Relaxed structures from a DFT study of interstitial Na at the Si core of the Frank partial of vacancy type in SiC (P63mc)

They can include metastable forms and reference structures, such as a clean host or a free molecule. Learned potentials proposed many of the starting structures, and made any amorphous part.

The defect in the dipole's cell (C360NaSi360, charge +2, net moment 1 μB), relaxed in r2SCAN:
721
Lattice="15.9459 -19.0004 0.0069 16.0182 19.0004 0.1043 0 0 12.3107" pbc="T T T"
Si 21.265 -10.886 0.046
C 15.93 -9.078 0.033
Si 14.172 -8.368 0.027
Si 19.464 -8.442 0.046
C 14.185 -6.492 0.048
C 21.247 -8.997 0.052
Si 24.794 -8.044 0.069
C 19.463 -6.558 0.063
Si 15.968 -5.934 0.061
Si 21.212 -5.886 0.063
C 16.013 -4.064 0.088
C 21.209 -4.025 0.071
C 10.702 -3.709 0.064
Si 17.771 -3.445 0.086
Si 12.539 -3.337 0.093
C 17.847 -1.571 0.106
Si 16.108 -0.937 0.128
C 16.105 0.929 0.145
C 21.191 0.893 0.133
Si 19.475 1.55 0.131
C 8.989 2.867 0.117
C 14.286 3.411 0.144
C 19.479 3.419 0.119
Si 10.733 3.747 0.146
Si 21.237 3.985 0.111
Si 16.022 4.058 0.127
C 10.689 5.607 0.112
Si 7.122 5.747 0.067
C 21.273 5.843 0.102
C 16.007 5.931 0.109
Si 12.457 6.375 0.111
Si 17.766 6.571 0.101
C 7.127 7.656 0.066
C 12.467 8.256 0.094
C 17.767 8.462 0.088
Si 10.659 8.68 0.087
Si 15.991 9.075 0.088
C 10.66 10.568 0.071
C 12.683 -1.511 0.167
Si 10.974 -0.869 0.222
Si 14.373 1.551 0.179
C 11.04 0.92 0.28
Si 9.221 1.026 0.393
Si 6.366 0.23 1.228
C 7.995 -3.32 1.412
Si 4.466 -2.306 1.431
C 4.503 -0.357 1.359
C 16.803 -16.748 1.492
C 18.627 -14.198 1.53
C 13.238 -14.03 1.524
Si 15.05 -13.479 1.529
C 9.728 -11.108 1.533
Si 13.285 -10.821 1.546
C 7.942 -8.391 1.512
Si 11.509 -8.148 1.546
C 6.162 -5.677 1.486
Si 7.967 -5.225 1.47
C 2.634 -2.902 1.462
Si 25.424 -2.943 1.547
Si 0.838 0.33 1.454
C 6.356 2.286 1.484
Si 2.688 2.884 1.483
Si 20.416 -13.516 1.553
C 15.042 -11.571 1.551
C 20.403 -11.588 1.577
Si 18.609 -10.997 1.566
C 18.592 -9.101 1.581
C 13.261 -8.934 1.56
C 23.921 -8.744 1.604
Si 16.823 -8.46 1.577
Si 22.113 -8.308 1.595
C 16.83 -6.573 1.597
C 22.108 -6.434 1.604
C 11.511 -6.268 1.56
Si 18.592 -5.947 1.604
Si 13.329 -5.833 1.589
Si 23.853 -5.707 1.601
C 18.621 -4.074 1.623
C 13.386 -3.985 1.628
C 23.806 -3.866 1.599
Si 15.167 -3.42 1.633
Si 20.364 -3.425 1.62
Si 9.813 -3.011 1.606
C 29.134 -2.946 1.591
C 20.446 -1.563 1.637
Si 23.812 -1.087 1.565
C 30.936 -0.3 1.585
C 23.909 0.744 1.622
Si 27.722 0.686 1.565
Si 22.067 1.445 1.65
C 27.363 2.521 1.609
Si 29.253 3.067 1.613
Si 8.042 3.31 1.632
C 22.097 3.303 1.642
Si 23.873 3.782 1.622
C 8.032 5.221 1.618
C 23.927 5.628 1.625
C 18.637 5.931 1.642
Si 25.748 5.997 1.627
Si 9.778 6.098 1.643
Si 15.123 6.536 1.646
Si 20.41 6.508 1.634
C 9.796 7.985 1.628
Si 7.981 8.373 1.607
C 15.121 8.424 1.631
C 20.416 8.388 1.624
Si 23.991 8.722 1.624
Si 13.327 8.94 1.63
Si 18.654 9.075 1.624
C 13.316 10.845 1.614
C 18.641 10.974 1.612
Si 11.507 11.297 1.609
Si 22.2 11.414 1.61
Si 16.86 11.629 1.611
C 11.491 13.227 1.6
C 16.843 13.554 1.598
Si 13.228 14.062 1.596
Si 18.644 14.17 1.589
Si 15.005 16.748 1.582
C 15.264 -1.556 1.67
Si 13.537 -0.915 1.704
Si 18.687 -0.944 1.65
C 13.56 0.927 1.733
C 18.649 0.921 1.668
Si 16.923 1.561 1.683
C 11.676 3.323 1.696
C 16.884 3.438 1.668
Si 13.405 3.991 1.682
Si 18.626 4.057 1.655
C 13.37 5.843 1.654
C 9.945 -1.178 1.791
Si 11.822 1.508 1.793
C 8.762 -0.069 2.043
C 7.284 -0.562 2.616
Si 7.182 -2.512 2.907
Na 25.972 -0.82 2.879
Si 3.589 0.308 2.934
C 14.074 -16.672 3.045
Si 15.915 -16.079 3.041
Si 8.843 -7.85 3.05
C 8.827 -5.952 3.026
Si 5.314 -4.949 3.017
C 5.347 -3.004 2.979
C 1.74 -0.323 2.982
C 3.599 2.239 3.013
Si 5.417 2.91 3.033
C 15.926 -14.165 3.064
Si 17.728 -13.549 3.073
Si 12.384 -13.29 3.072
C 17.719 -11.636 3.099
C 12.383 -11.387 3.082
Si 15.945 -10.968 3.095
Si 21.265 -10.886 3.123
Si 10.635 -10.568 3.073
C 15.93 -9.077 3.111
C 21.248 -8.996 3.129
C 10.596 -8.681 3.078
Si 14.172 -8.367 3.105
Si 19.465 -8.441 3.125
Si 24.793 -8.041 3.142
C 19.465 -6.556 3.141
C 14.185 -6.492 3.126
C 24.79 -6.158 3.139
Si 15.969 -5.933 3.139
Si 21.215 -5.883 3.147
Si 10.654 -5.572 3.098
Si 26.506 -5.26 3.136
C 10.702 -3.709 3.142
C 26.461 -3.273 3.116
Si 28.227 -2.408 3.136
C 28.162 -0.207 3.149
Si 30.081 0.388 3.148
C 5.389 4.873 3.084
Si 7.122 5.748 3.145
C 7.127 7.656 3.144
C 10.659 10.57 3.147
Si 19.538 11.584 3.148
C 14.151 13.491 3.14
C 19.528 13.505 3.131
Si 15.937 14.181 3.136
C 15.914 16.117 3.123
Si 17.746 16.749 3.106
C 16.014 -4.064 3.168
C 21.219 -4.021 3.161
Si 17.773 -3.444 3.169
Si 22.944 -3.357 3.175
Si 12.539 -3.337 3.171
C 17.851 -1.57 3.195
C 12.682 -1.512 3.246
C 23.05 -1.494 3.214
Si 16.111 -0.937 3.211
Si 21.272 -0.942 3.199
C 16.111 0.928 3.233
C 21.211 0.895 3.186
Si 19.489 1.548 3.197
C 8.989 2.867 3.195
C 24.692 3.122 3.19
Si 26.532 3.33 3.186
C 14.288 3.411 3.224
C 19.484 3.418 3.19
Si 10.733 3.747 3.224
Si 21.241 3.982 3.177
Si 16.024 4.057 3.207
C 26.606 5.237 3.165
C 10.689 5.608 3.189
C 21.275 5.841 3.167
C 16.008 5.931 3.188
Si 23.071 6.327 3.165
Si 12.456 6.376 3.189
Si 17.767 6.57 3.18
C 23.076 8.199 3.162
C 12.466 8.257 3.172
C 17.767 8.462 3.166
Si 10.658 8.681 3.164
Si 21.319 8.955 3.161
Si 15.991 9.075 3.167
C 21.303 10.844 3.15
C 15.975 10.98 3.153
Si 14.177 11.545 3.151
Si 10.973 -0.869 3.3
Si 14.377 1.55 3.262
C 11.039 0.919 3.359
Si 24.262 1.367 3.412
Si 9.221 1.026 3.471
Si 6.365 0.23 4.307
C 4.502 -0.357 4.438
Si 7.967 -5.225 4.547
C 7.995 -3.32 4.489
C 2.633 -2.902 4.541
Si 4.465 -2.306 4.509
Si 0.832 0.33 4.538
C 16.802 -16.749 4.572
C 18.626 -14.198 4.608
C 13.243 -14.032 4.602
Si 15.045 -13.479 4.609
Si 20.415 -13.516 4.631
C 15.043 -11.569 4.629
C 9.732 -11.1 4.61
Si 18.61 -10.996 4.644
Si 13.287 -10.82 4.625
C 13.261 -8.933 4.637
C 7.942 -8.389 4.589
Si 11.509 -8.148 4.623
C 11.511 -6.268 4.637
C 6.162 -5.676 4.563
C 6.355 2.286 4.562
Si 2.686 2.883 4.562
C 20.403 -11.588 4.654
C 18.593 -9.099 4.659
C 23.922 -8.744 4.681
Si 16.824 -8.459 4.656
Si 22.112 -8.312 4.674
C 16.832 -6.572 4.676
C 22.108 -6.443 4.683
Si 18.595 -5.944 4.683
Si 13.329 -5.833 4.667
Si 23.856 -5.73 4.69
C 18.625 -4.071 4.704
C 13.386 -3.985 4.706
C 23.831 -3.91 4.696
Si 15.167 -3.42 4.712
Si 20.368 -3.418 4.708
Si 9.812 -3.011 4.684
Si 25.466 -2.991 4.701
C 29.127 -2.942 4.685
C 15.263 -1.556 4.75
C 20.449 -1.556 4.739
Si 24.145 -1.121 4.738
Si 18.697 -0.941 4.739
C 30.935 -0.305 4.676
C 25.306 0.437 4.688
Si 27.264 0.604 4.738
Si 22.141 1.526 4.672
C 27.387 2.543 4.705
Si 29.217 3.049 4.701
Si 8.042 3.31 4.71
C 16.892 3.438 4.746
C 22.083 3.372 4.721
Si 23.865 3.829 4.724
Si 18.636 4.054 4.733
C 8.032 5.221 4.696
C 23.931 5.66 4.715
C 13.37 5.843 4.731
C 18.64 5.928 4.719
Si 25.753 6.01 4.709
Si 9.778 6.098 4.721
Si 15.123 6.536 4.724
Si 20.414 6.502 4.712
C 9.797 7.984 4.705
Si 7.982 8.373 4.684
C 15.121 8.424 4.708
C 20.418 8.385 4.701
Si 23.991 8.724 4.702
Si 13.327 8.94 4.708
Si 18.655 9.074 4.701
C 13.315 10.846 4.692
C 18.642 10.974 4.689
Si 11.506 11.3 4.683
Si 22.2 11.415 4.687
Si 16.86 11.629 4.689
C 11.488 13.232 4.669
C 16.843 13.554 4.676
Si 13.225 14.069 4.68
Si 18.643 14.171 4.667
Si 15 16.749 4.666
Si 13.537 -0.916 4.782
C 13.56 0.926 4.812
C 18.689 0.925 4.753
Si 16.947 1.562 4.766
C 11.676 3.323 4.774
Si 13.406 3.991 4.759
C 9.943 -1.179 4.869
Si 11.822 1.508 4.872
C 8.761 -0.069 5.121
C 7.283 -0.563 5.694
Si 7.181 -2.512 5.985
Si 3.584 0.307 6.013
C 14.061 -16.687 6.121
Si 15.896 -16.09 6.118
C 15.922 -14.17 6.141
Si 12.388 -13.291 6.148
Si 8.843 -7.848 6.128
C 8.827 -5.952 6.104
Si 5.313 -4.949 6.095
C 5.346 -3.005 6.057
C 1.736 -0.325 6.062
C 3.597 2.238 6.091
Si 5.416 2.909 6.111
Si 17.724 -13.553 6.151
C 17.719 -11.637 6.176
C 12.384 -11.385 6.16
Si 15.945 -10.968 6.173
Si 21.265 -10.887 6.202
Si 10.637 -10.566 6.152
C 15.931 -9.076 6.189
C 21.248 -8.999 6.208
C 10.596 -8.679 6.157
Si 14.173 -8.367 6.183
Si 19.468 -8.439 6.203
Si 24.797 -8.048 6.224
C 19.471 -6.551 6.219
C 14.186 -6.491 6.203
C 24.798 -6.175 6.224
Si 15.97 -5.933 6.217
Si 21.224 -5.876 6.225
Si 10.654 -5.572 6.175
Si 26.516 -5.272 6.225
C 16.015 -4.063 6.245
C 21.238 -4.007 6.238
C 10.701 -3.709 6.219
Si 17.774 -3.442 6.247
Si 12.538 -3.337 6.248
Si 22.972 -3.339 6.239
C 26.489 -3.328 6.219
Si 28.167 -2.338 6.219
C 28.118 -0.259 6.216
Si 30.004 0.364 6.216
C 24.701 3.082 6.242
C 5.389 4.872 6.162
C 26.604 5.25 6.246
Si 7.122 5.747 6.223
Si 23.069 6.339 6.249
C 7.127 7.655 6.221
C 23.075 8.208 6.243
C 12.468 8.255 6.25
C 17.768 8.462 6.242
Si 10.66 8.68 6.242
Si 21.318 8.957 6.239
Si 15.991 9.076 6.244
C 10.663 10.566 6.224
C 21.302 10.846 6.228
C 15.974 10.981 6.23
Si 14.176 11.546 6.23
Si 19.538 11.585 6.225
C 14.148 13.492 6.22
C 19.528 13.505 6.209
Si 15.934 14.183 6.214
C 15.911 16.116 6.204
Si 17.741 16.749 6.185
C 17.851 -1.569 6.273
C 12.679 -1.512 6.322
C 23.134 -1.435 6.261
Si 16.113 -0.937 6.288
Si 21.337 -0.915 6.262
C 16.12 0.928 6.308
C 21.33 0.919 6.274
Si 24.59 1.243 6.273
Si 14.382 1.55 6.338
Si 19.558 1.551 6.281
C 8.989 2.867 6.273
Si 26.555 3.342 6.251
C 14.29 3.41 6.3
C 19.492 3.419 6.272
Si 10.732 3.747 6.302
Si 21.244 3.987 6.269
Si 16.027 4.056 6.284
C 10.689 5.607 6.266
C 21.277 5.847 6.255
C 16.009 5.93 6.264
Si 12.457 6.375 6.266
Si 17.768 6.57 6.256
Si 10.971 -0.869 6.377
C 11.037 0.919 6.436
Si 9.219 1.026 6.548
Si 6.364 0.23 7.384
C 4.501 -0.358 7.515
C 16.796 -16.752 7.649
C 6.162 -5.676 7.641
Si 7.967 -5.225 7.625
C 7.994 -3.32 7.567
C 2.632 -2.903 7.619
Si 4.464 -2.307 7.587
Si 0.811 0.326 7.613
C 6.355 2.285 7.64
Si 2.68 2.88 7.639
C 18.624 -14.2 7.685
C 13.241 -14.036 7.679
Si 15.041 -13.483 7.685
Si 20.414 -13.518 7.708
C 15.043 -11.571 7.706
C 20.402 -11.59 7.732
C 9.73 -11.098 7.688
Si 18.609 -10.997 7.721
Si 13.287 -10.821 7.703
C 18.594 -9.099 7.736
C 13.261 -8.933 7.715
Si 16.824 -8.459 7.733
C 7.943 -8.385 7.667
Si 11.509 -8.147 7.702
C 11.511 -6.267 7.715
Si 13.329 -5.834 7.744
C 30.914 -0.305 7.746
C 25.372 0.412 7.746
Si 18.642 14.171 7.745
Si 14.982 16.754 7.742
C 23.922 -8.75 7.759
Si 22.114 -8.313 7.751
C 16.834 -6.57 7.753
C 22.111 -6.443 7.76
Si 18.598 -5.941 7.76
Si 23.859 -5.725 7.763
C 18.632 -4.067 7.779
C 13.385 -3.986 7.783
C 23.838 -3.902 7.767
Si 15.165 -3.42 7.787
Si 20.378 -3.407 7.778
Si 9.812 -3.011 7.762
Si 25.487 -2.984 7.765
C 29.113 -2.931 7.756
C 15.257 -1.557 7.823
C 20.477 -1.542 7.795
Si 24.228 -1.109 7.778
Si 18.714 -0.94 7.805
Si 27.255 0.524 7.765
C 18.71 0.925 7.821
Si 16.959 1.562 7.835
C 27.385 2.523 7.772
Si 29.206 3.036 7.769
Si 8.042 3.31 7.787
C 22.096 3.35 7.808
C 16.892 3.437 7.822
Si 23.874 3.801 7.786
Si 13.406 3.99 7.836
Si 18.635 4.054 7.81
C 8.032 5.221 7.773
C 23.935 5.645 7.779
C 13.371 5.842 7.808
C 18.639 5.929 7.796
Si 25.752 6.011 7.786
Si 9.779 6.098 7.798
Si 15.124 6.536 7.801
Si 20.41 6.51 7.789
C 9.798 7.983 7.783
Si 7.982 8.371 7.762
C 15.123 8.423 7.786
C 20.416 8.39 7.778
Si 23.992 8.73 7.78
Si 13.329 8.938 7.785
Si 18.653 9.076 7.779
C 13.318 10.842 7.77
C 18.64 10.975 7.767
Si 11.51 11.295 7.764
Si 22.2 11.415 7.765
Si 16.859 11.63 7.767
C 11.494 13.217 7.755
C 16.842 13.555 7.754
Si 13.218 14.083 7.756
C 9.943 -1.179 7.947
Si 13.534 -0.916 7.857
C 13.559 0.926 7.885
Si 11.822 1.508 7.947
Si 22.216 1.498 7.873
C 11.676 3.323 7.851
C 8.76 -0.069 8.199
C 7.283 -0.563 8.771
C 5.347 -3.005 9.134
Si 7.181 -2.512 9.062
C 1.734 -0.325 9.134
Si 3.584 0.306 9.088
C 14.055 -16.691 9.198
Si 15.892 -16.093 9.193
C 15.92 -14.173 9.219
Si 17.722 -13.554 9.228
Si 12.386 -13.294 9.22
C 12.384 -11.386 9.238
Si 15.944 -10.969 9.249
Si 10.637 -10.567 9.23
C 10.597 -8.68 9.235
Si 8.843 -7.848 9.206
C 8.827 -5.952 9.182
Si 5.313 -4.949 9.173
Si 24.509 1.25 9.179
C 3.597 2.237 9.168
Si 5.415 2.909 9.188
C 5.388 4.872 9.239
C 17.718 -11.638 9.254
Si 21.265 -10.888 9.279
C 15.93 -9.077 9.266
C 21.248 -9 9.284
Si 14.172 -8.368 9.26
Si 19.467 -8.439 9.28
Si 24.798 -8.05 9.299
C 19.471 -6.551 9.296
C 14.185 -6.492 9.281
C 24.799 -6.178 9.298
Si 15.969 -5.933 9.293
Si 21.224 -5.875 9.299
Si 10.654 -5.572 9.253
Si 26.517 -5.274 9.301
C 16.013 -4.064 9.32
C 21.238 -4.006 9.31
C 10.701 -3.709 9.297
Si 17.771 -3.442 9.317
Si 12.538 -3.337 9.326
Si 22.974 -3.331 9.3
C 26.488 -3.334 9.301
Si 28.162 -2.338 9.297
C 17.844 -1.569 9.333
C 23.141 -1.428 9.302
Si 21.336 -0.918 9.337
C 28.094 -0.27 9.305
Si 29.986 0.36 9.286
C 24.703 3.083 9.313
Si 26.549 3.33 9.308
Si 21.238 3.992 9.338
C 26.604 5.245 9.32
C 10.689 5.607 9.344
Si 7.122 5.747 9.3
C 16.008 5.93 9.341
C 21.274 5.851 9.326
Si 23.069 6.336 9.315
Si 12.457 6.374 9.344
Si 17.767 6.57 9.333
C 7.127 7.655 9.299
C 23.075 8.206 9.316
C 12.468 8.254 9.327
C 17.768 8.462 9.32
Si 10.661 8.678 9.32
Si 21.318 8.957 9.316
Si 15.991 9.076 9.322
C 10.664 10.563 9.304
C 21.302 10.845 9.306
C 15.974 10.981 9.308
Si 14.175 11.547 9.306
Si 19.538 11.585 9.303
C 14.147 13.494 9.295
C 19.528 13.505 9.286
Si 15.933 14.183 9.291
C 15.908 16.116 9.279
Si 17.739 16.748 9.261
C 12.68 -1.512 9.4
Si 16.108 -0.936 9.356
C 16.116 0.929 9.374
C 21.278 0.914 9.393
Si 19.531 1.55 9.371
Si 14.38 1.551 9.409
C 8.989 2.867 9.35
C 14.289 3.411 9.377
C 19.486 3.42 9.35
Si 10.732 3.747 9.379
Si 16.026 4.057 9.36
Si 10.972 -0.869 9.455
C 11.038 0.919 9.512
Si 9.22 1.026 9.625
Si 6.365 0.23 10.461
C 7.995 -3.32 10.645
C 4.502 -0.357 10.591
C 16.799 -16.751 10.724
C 7.942 -8.389 10.745
C 6.162 -5.676 10.718
Si 7.967 -5.225 10.703
C 2.633 -2.903 10.695
Si 4.465 -2.307 10.663
Si 0.827 0.328 10.684
C 6.356 2.285 10.717
Si 2.684 2.882 10.715
C 18.625 -14.2 10.762
C 13.238 -14.04 10.757
Si 15.04 -13.485 10.76
Si 20.415 -13.517 10.786
C 15.042 -11.572 10.784
C 20.402 -11.589 10.81
C 9.731 -11.101 10.766
Si 18.609 -10.998 10.797
Si 13.286 -10.822 10.779
C 18.593 -9.1 10.812
C 13.261 -8.934 10.793
C 23.922 -8.747 10.838
Si 16.823 -8.461 10.81
Si 22.112 -8.314 10.827
Si 11.508 -8.148 10.779
C 16.83 -6.573 10.83
C 22.108 -6.446 10.836
C 11.511 -6.268 10.793
Si 18.592 -5.946 10.835
Si 13.329 -5.834 10.822
Si 23.857 -5.732 10.831
C 23.832 -3.916 10.832
Si 20.359 -3.421 10.843
Si 9.813 -3.011 10.839
Si 25.473 -2.985 10.829
C 29.114 -2.934 10.836
C 20.429 -1.561 10.843
Si 24.187 -1.126 10.836
C 30.927 -0.308 10.809
C 25.257 0.433 10.814
Si 27.188 0.547 10.814
C 27.374 2.516 10.843
Si 29.201 3.034 10.836
Si 23.864 3.817 10.839
C 23.93 5.653 10.848
Si 7.982 8.372 10.84
C 13.317 10.842 10.847
C 18.641 10.974 10.844
Si 11.509 11.295 10.842
Si 22.2 11.414 10.843
Si 16.86 11.629 10.844
C 11.492 13.22 10.837
C 16.843 13.554 10.83
Si 13.22 14.076 10.832
Si 18.643 14.17 10.822
Si 14.988 16.746 10.817
C 18.619 -4.074 10.852
C 13.386 -3.985 10.86
Si 15.166 -3.42 10.864
C 15.262 -1.556 10.899
Si 13.536 -0.915 10.934
Si 18.684 -0.941 10.869
C 18.666 0.924 10.896
Si 16.934 1.563 10.911
Si 8.042 3.31 10.865
C 11.676 3.323 10.928
C 16.887 3.439 10.9
C 22.076 3.374 10.88
Si 13.405 3.99 10.913
Si 18.631 4.056 10.887
C 8.032 5.221 10.851
C 13.37 5.843 10.886
C 18.638 5.93 10.874
Si 25.751 6.006 10.858
Si 9.779 6.098 10.876
Si 15.123 6.536 10.878
Si 20.412 6.505 10.867
C 9.797 7.983 10.861
C 15.122 8.423 10.863
C 20.417 8.387 10.857
Si 23.991 8.723 10.857
Si 13.328 8.938 10.862
Si 18.654 9.075 10.857
C 9.944 -1.178 11.025
C 13.559 0.927 10.961
Si 11.822 1.508 11.024
Si 22.113 1.528 10.969
C 8.761 -0.069 11.276
C 7.284 -0.562 11.849
Si 7.182 -2.512 12.14
Si 24.277 1.341 12.136
C 5.347 -3.005 12.212
C 1.739 -0.324 12.211
Si 3.588 0.307 12.165
C 3.599 2.239 12.245
C 14.065 -16.682 12.273
Si 15.91 -16.084 12.268
C 15.923 -14.169 12.296
Si 17.726 -13.551 12.305
Si 12.381 -13.293 12.292
C 17.718 -11.637 12.331
C 12.382 -11.389 12.315
Si 15.944 -10.969 12.325
Si 10.634 -10.569 12.307
C 10.596 -8.682 12.313
Si 8.843 -7.85 12.283
C 8.827 -5.953 12.26
Si 10.654 -5.572 12.331
Si 5.314 -4.949 12.25
Si 22.93 -3.363 12.342
C 23.014 -1.501 12.295
C 28.101 -0.263 12.35
Si 30.071 0.378 12.344
Si 5.417 2.91 12.266
C 5.389 4.872 12.317
Si 17.745 16.749 12.337
C 24.793 -6.166 12.38
Si 26.512 -5.272 12.378
C 26.475 -3.316 12.372
Si 28.172 -2.367 12.372
Si 21.251 -0.943 12.376
C 24.691 3.108 12.367
Si 26.528 3.327 12.355
C 26.603 5.236 12.398
Si 23.07 6.326 12.397
C 23.076 8.198 12.396
Si 21.319 8.955 12.394
C 21.303 10.844 12.383
C 15.975 10.98 12.386
Si 14.177 11.544 12.382
Si 19.538 11.584 12.381
C 14.151 13.489 12.37
C 19.528 13.505 12.364
Si 15.937 14.18 12.368
C 15.914 16.116 12.354
